DFT results

Ti4AgAl3 (space group Pmmm) by DFT-PBEsol => calculated band gap E$_g$ 0.00 eV
α-quartz silica, ε$_{biax}$ = -1% in the (0001) plane by DFT-PBEsol => strain energy 0.704 meV atom⁻¹, mean biaxial stress (tension positive) -0.825 GPa
Al$_3$GaN$_3$P (space group Cm) by DFT-HSE06 => V/N 12.8 Å3/atom
tetragonal yttrium dicarbide, ε$_{biax}$ = -1% in the (001) plane by PET-OMat-S (machine-learned potential) => strain energy 2.171 meV atom⁻¹, mean biaxial stress (tension positive) -2.526 GPa
CaZn2P2 (space group P-3m1), +4.5% uniaxial strain along [11-20], other dimensions held by DFT-HSE06 => calculated minimum direct band gap 1.584 eV
ordered BaCa$_4$Zn$_{0.5}$Cd$_{0.5}$ (space group I4/mmm) by MACE-MPA-0 (machine-learned potential) => V/N 40.1 Å3/atom
RhSnZn (space group F$\bar{4}$3m) by DFT-HSE06 => formation enthalpy -0.43 eV/atom
ordered Hg$_{0.25}$Zn$_{0.75}$S$_{0.75}$Se$_{0.25}$ (space group R3m) by DFT-r2SCAN => reciprocal of the direction-averaged inverse hole effective mass 0.390 mₑ
AlCa$_3$FO$_4$ (space group I4/mcm) by SevenNet-0+D3(BJ) (machine-learned potential) => G$_{VRH}$ 63.91 GPa, aggregate Young's modulus Y (VRH) 159.4 GPa, elastic stiffness coefficient c$_{11}$ 171.9 GPa, elastic stiffness coefficient c$_{12}$ 64.45 GPa, elastic stiffness coefficient c$_{13}$ 63.83 GPa, elastic stiffness coefficient c$_{33}$ 224.2 GPa
AsBSi$_2$ (space group I$\bar{4}$2d), external pressure of 1.5 GPa by vdW-DF3-opt2 (remark: without LO-TO splitting) => top zone-centre optical mode 743 1/cm
ReS₃SeTa (space group P3m1, trigonal) by revTPSS => density of states within about 0.2 eV of the Fermi energy 0.673 states/eV per atom
Mo$_2$NbTi (space group Pm) by PET-OMat-S (machine-learned potential) => G$_{VRH}$ 45.55 GPa, aggregate Young's modulus Y (VRH) 126.4 GPa, isotropic Poisson ratio (VRH) 0.387, longitudinal sound velocity v$_l$ (polycrystalline) 5.432 km/s, isotropic aggregate V$_S$ 2.332 km/s, Debye temperature Θ$_D$ from the average sound velocity 308.2 K